Simulation summary

* Hf5N6Zr (P-6m2, #187): rSCAN near-Fermi-level density of states (DOS, window half-width ≈ 0.4 eV) 0.230 states/eV per atom